Simulation summary

compound  space group  system  functional  result
SrZrO3  R-3c, No. 167  -  PBEsol  calculated minimum direct band gap 3.737 eV
CaPdO3  R-3, No. 148  -  r2SCAN  calculated minimum direct band gap 1.649 eV
SrZnAsF  P4/nmm, No. 129  -  DD-RSH-CAM  calculated minimum direct band gap 1.989 eV
PbZn3Se3Te  P3m1, No. 156  -  HSE06  calculated minimum direct band gap 1.939 eV; mh* (harmonic average over directions) 0.372 m0
chalcopyrite GaAlAs2  -  -  HSEsol  calculated minimum direct band gap 2.006 eV
CaMg5As4  P-3m1, No. 164  (10-10) biaxial strain, ε = -4.5%  optB88-vdW  calculated minimum direct band gap 1.276 eV
NaAl2BiO6  R3, No. 146  -  LDA  calculated minimum direct band gap 0.678 eV
Sn3HfO8  Immm  on the lattice of Sn3GeO8  AM05  calculated minimum direct band gap 2.521 eV